{"formula": "ZnTi6Te2", "sg": "P-62m", "xc": "optB86b-vdW", "density of states within about 0.2 eV of the Fermi level [states/eV per atom]": 0.839}